DFT results

Crystal	Symmetry	System	Theory	Anion-site hydrogen adsorption energy ΔE_ads [eV]
HgIn15O24	P2/c	(11-1) surface, on: anion	r2SCAN	-2.80
Ba5V3O13	No. 176	(0001) surface, on: anion	r2SCAN+U	0.63
ZnFe5O9	No. 14	(100) surface, on: anion	r2SCAN+U	-2.36
Co2Ge3SbO12	No. 4	(10-1) surface	r2SCAN+U	-2.58
CoV(BO3)2	No. 148	(01-12) surface, on: anion	r2SCAN	-0.69
Li5BiMgSn5O16	No. 20	(110) surface, on: anion	r2SCAN	-1.67
Gd6CrO12	No. 148	(0001) surface, on: anion	r2SCAN	-2.08
Lu2CrO6	No. 15	(110) surface, on: anion	r2SCAN	-1.13
La4V3SiO16	C2	(101) surface, on: anion	r2SCAN+U	-2.93
InWO4	No. 65	(010) surface, on: anion, u: W 1	r2SCAN+U with 1 eV on W	0.00
PbMgTeO6	P321	(0001) surface	r2SCAN	-1.52
Sr13La2Cu2Pd2Ti6O35	Cm	(010) surface, on: anion	r2SCAN	-1.55